Simulation summary

According to HSE06 hybrid DFT, SrAlGeO3(BO3) (No. 147) (temperature: 300) has a component of the lattice thermal conductivity tensor along c at 300 K (DFT-HSE06, BTE) of 3.09 W/(m·K).
According to HSE06 hybrid DFT, HfAl4C4 (No. 166) (temperature: 300) has a component of the lattice thermal conductivity tensor along c at 300 K (DFT-HSE06, BTE) of 9.74 W/(m·K).
According to HSE06 hybrid DFT, Cs3CuSn4 (Pmmn) (temperature: 300) has a component of the lattice thermal conductivity tensor along c at 300 K (DFT-HSE06, BTE) of 0.62 W/(m·K).
At the HSE06 hybrid DFT level, AlAsO4 (Cmmm) (temperature: 300) shows a component of the lattice thermal conductivity tensor along c at 300 K (DFT-HSE06, BTE) of 70.36 W/(m·K).